- N vacancy complexed with added chlorine near the interface of a Si2N2O film with its Si(001) substrate, 0.2 Å deep in Si, measured from interface 1: r2SCAN meta-GGA (remark: one site in one model; not checked against measurements) detachment energy of chlorine as a free atom, with the charge state staying at 0 2.00 eV, Cl detachment energy to a free atom (electron chemical potential at Si midgap, positive if bound) 2.09 eV, E_bind (isolated Cl atom reference, EF = E_CBM(Si), > 0 if bound) 1.77 eV